MACE-MPA-0 (machine-learned potential) run on IrPd3Zn4 (#123) finished: elastic stiffness constant C44 = 84.81 GPa, Poisson's ratio νH in the Hill approximation = 0.366, speed of sound (longitudinal, polycrystalline) = 4.215 km s⁻¹, transverse wave speed cT in a polycrystalline solid = 1.938 km s⁻¹, elastic-constant Debye temperature TD = 267.9 K
PET-OMat-S (machine-learned potential) run on TiHfCu2Ge4 (#99) finished: elastic stiffness constant C44 = 78.23 GPa, Poisson's ratio νH in the Hill approximation = 0.262, speed of sound (longitudinal, polycrystalline) = 4.819 km s⁻¹, transverse wave speed cT in a polycrystalline solid = 2.736 km s⁻¹, elastic-constant Debye temperature TD = 361.0 K
SevenNet-l3i5 (machine-learned potential) run on Hf4ZrCu (#123) finished: elastic stiffness constant C44 = 30.48 GPa, Poisson's ratio νH in the Hill approximation = 0.378, speed of sound (longitudinal, polycrystalline) = 3.379 km s⁻¹, transverse wave speed cT in a polycrystalline solid = 1.495 km s⁻¹, elastic-constant Debye temperature TD = 182.6 K
LDA run on Sn3GeS2Se6 (#156) finished: elastic stiffness constant C44 = 11.13 GPa, Poisson's ratio νH in the Hill approximation = 0.276
PET-OMAD-S (machine-learned potential) run on Sn7Si3 (#160) finished: elastic stiffness constant C44 = 16.30 GPa, Poisson's ratio νH in the Hill approximation = 0.320, Vickers hardness HV from an empirical formula = 3.009 GPa, speed of sound (longitudinal, polycrystalline) = 3.850 km s⁻¹, transverse wave speed cT in a polycrystalline solid = 1.979 km s⁻¹, elastic-constant Debye temperature TD = 212.7 K
GGA-PBEsol run on RuCuGa2 (#123) finished: elastic stiffness constant C44 = 89.81 GPa, unscreened plasma energy averaged over polarisation directions = 6.087 eV, Drude ħω_p (ab-plane component) = 6.459 eV, bare c-axis plasma frequency ωp,c = 5.262 eV, (ρλ)_avg over directions = 9.151 10⁻¹⁶ Ω m², basal-plane ρλ = 8.163 10⁻¹⁶ Ω m²
PET-MAD-S 1.6 (machine-learned potential) run on CaY2SbN (#123) finished: elastic stiffness constant C44 = 37.82 GPa, Poisson's ratio νH in the Hill approximation = 0.267, speed of sound (longitudinal, polycrystalline) = 4.892 km s⁻¹, transverse wave speed cT in a polycrystalline solid = 2.757 km s⁻¹, elastic-constant Debye temperature TD = 324.3 K
PET-OMAD-S (machine-learned potential) run on CuIn3P2Se2 (#115) finished: elastic stiffness constant C44 = 34.75 GPa, Poisson's ratio νH in the Hill approximation = 0.320, speed of sound (longitudinal, polycrystalline) = 4.269 km s⁻¹, transverse wave speed cT in a polycrystalline solid = 2.198 km s⁻¹, elastic-constant Debye temperature TD = 251.5 K
GGA-PBEsol run on MgScCuZn (#216) finished: elastic stiffness constant C44 = 68.30 GPa, Poisson's ratio νH in the Hill approximation = 0.265, speed of sound (longitudinal, polycrystalline) = 5.308 km s⁻¹, transverse wave speed cT in a polycrystalline solid = 3.003 km s⁻¹, elastic-constant Debye temperature TD = 391.8 K
SevenNet-l3i5 (machine-learned potential) run on Sr3Lu2O5Te (#123) finished: elastic stiffness constant C44 = 22.10 GPa, Poisson's ratio νH in the Hill approximation = 0.323, speed of sound (longitudinal, polycrystalline) = 4.319 km s⁻¹, transverse wave speed cT in a polycrystalline solid = 2.209 km s⁻¹, elastic-constant Debye temperature TD = 275.4 K
MACE-MPA-0 (machine-learned potential) run on KRhSe2 (#164) finished: elastic stiffness constant C44 = 15.71 GPa, Poisson's ratio νH in the Hill approximation = 0.299, speed of sound (longitudinal, polycrystalline) = 3.850 km s⁻¹, transverse wave speed cT in a polycrystalline solid = 2.060 km s⁻¹, elastic-constant Debye temperature TD = 236.7 K
PET-OMat-S (machine-learned potential) run on Ba4MgTe5 (#166) finished: elastic stiffness constant C44 = 21.26 GPa, Poisson's ratio νH in the Hill approximation = 0.306, speed of sound (longitudinal, polycrystalline) = 3.127 km s⁻¹, transverse wave speed cT in a polycrystalline solid = 1.653 km s⁻¹, elastic-constant Debye temperature TD = 160.1 K
MACE-MPA-0 (machine-learned potential) run on VRuGa (#107) finished: elastic stiffness constant C44 = 107.8 GPa, Poisson's ratio νH in the Hill approximation = 0.348, speed of sound (longitudinal, polycrystalline) = 5.690 km s⁻¹, transverse wave speed cT in a polycrystalline solid = 2.744 km s⁻¹, elastic-constant Debye temperature TD = 383.9 K
MACE-MPA-0 (machine-learned potential) run on Mg4P2O (#139) finished: elastic stiffness constant C44 = 39.96 GPa, Poisson's ratio νH in the Hill approximation = 0.269, speed of sound (longitudinal, polycrystalline) = 7.562 km s⁻¹, transverse wave speed cT in a polycrystalline solid = 4.254 km s⁻¹, elastic-constant Debye temperature TD = 564.3 K
PET-OMat-S (machine-learned potential) run on Ni5InP (#123) finished: elastic stiffness constant C44 = 69.26 GPa, Poisson's ratio νH in the Hill approximation = 0.321, speed of sound (longitudinal, polycrystalline) = 5.635 km s⁻¹, transverse wave speed cT in a polycrystalline solid = 2.894 km s⁻¹, elastic-constant Debye temperature TD = 416.3 K
PET-OMat-S (machine-learned potential) run on K2SrIn (P4/mmm) finished: elastic stiffness constant C44 = 6.22 GPa, Poisson's ratio νH in the Hill approximation = 0.280, speed of sound (longitudinal, polycrystalline) = 2.406 km s⁻¹, transverse wave speed cT in a polycrystalline solid = 1.330 km s⁻¹, elastic-constant Debye temperature TD = 119.5 K
HSE12s run on AlNi2Cu3 (P6/mmm) finished: elastic stiffness constant C44 = 43.15 GPa, Poisson's ratio νH in the Hill approximation = 0.331, speed of sound (longitudinal, polycrystalline) = 5.239 km s⁻¹, transverse wave speed cT in a polycrystalline solid = 2.631 km s⁻¹, elastic-constant Debye temperature TD = 375.9 K
PET-OMat-S (machine-learned potential) run on HgSnAs2 (#122) finished: elastic stiffness constant C44 = 26.50 GPa, Poisson's ratio νH in the Hill approximation = 0.318, speed of sound (longitudinal, polycrystalline) = 3.297 km s⁻¹, transverse wave speed cT in a polycrystalline solid = 1.702 km s⁻¹, elastic-constant Debye temperature TD = 182.9 K
MACE-MPA-0 (machine-learned potential) run on Ag2SI4 (I4/m) (remark: doubtful: it relaxed to a cell whose proportions differ from the given one's by over 8%) finished: elastic stiffness constant C44 = 5.51 GPa, Poisson's ratio νH in the Hill approximation = 0.211, speed of sound (longitudinal, polycrystalline) = 1.662 km s⁻¹, transverse wave speed cT in a polycrystalline solid = 1.006 km s⁻¹, elastic-constant Debye temperature TD = 97.98 K
vdW-DF-cx run on barium aluminum tantalate (#225) finished: elastic stiffness constant C44 = 137.6 GPa, Poisson's ratio νH in the Hill approximation = 0.233, speed of sound (longitudinal, polycrystalline) = 6.555 km s⁻¹, transverse wave speed cT in a polycrystalline solid = 3.866 km s⁻¹, elastic-constant Debye temperature TD = 547.0 K
r²SCAN run on Mg2PdAg (#225) finished: elastic stiffness constant C44 = 55.75 GPa, Poisson's ratio νH in the Hill approximation = 0.332, speed of sound (longitudinal, polycrystalline) = 4.491 km s⁻¹, transverse wave speed cT in a polycrystalline solid = 2.255 km s⁻¹, elastic-constant Debye temperature TD = 294.1 K
SevenNet-0 (machine-learned potential) run on Ta5Cr (#164) finished: elastic stiffness constant C44 = 18.52 GPa, Poisson's ratio νH in the Hill approximation = 0.472, speed of sound (longitudinal, polycrystalline) = 3.631 km s⁻¹, transverse wave speed cT in a polycrystalline solid = 0.834 km s⁻¹, elastic-constant Debye temperature TD = 109.6 K
MACE-MPA-0 (machine-learned potential) run on BaYNO (#123) finished: elastic stiffness constant C44 = 53.96 GPa, Poisson's ratio νH in the Hill approximation = 0.252, speed of sound (longitudinal, polycrystalline) = 5.573 km s⁻¹, transverse wave speed cT in a polycrystalline solid = 3.211 km s⁻¹, elastic-constant Debye temperature TD = 401.7 K
PET-OMAD-S (machine-learned potential) run on scheelite-type calcium molybdate finished: elastic stiffness constant C44 = 32.68 GPa, Poisson's ratio νH in the Hill approximation = 0.311, speed of sound (longitudinal, polycrystalline) = 5.434 km s⁻¹, transverse wave speed cT in a polycrystalline solid = 2.847 km s⁻¹, elastic-constant Debye temperature TD = 405.7 K; vs experimental value: C44 = 36.9 GPa (tetragonal 4/m, single crystal), Poisson's ratio = 0.286 (tetragonal, single crystal, 298 K, Hill average of single-crystal constants, adiabatic, ultrasonic pulse), longitudinal speed of sound = 5.601 km/s (tetragonal, single crystal, 298 K, Hill average of single-crystal constants, adiabatic, ultrasonic pulse), transverse speed of sound = 3.066 km/s (tetragonal, single crystal, 298 K, Hill average of single-crystal constants, adiabatic, ultrasonic pulse), Debye temperature = 432.8 K (298 K, from elastic constants, Hill average from single-crystal elastic constants, ultrasonic pulse)